MoMn$_4$ (space group I4/m) | GGA-PBEsol | incompressibility 261 GPa
CsAg2RhF6 (space group R-3) | LDA | incompressibility 47 GPa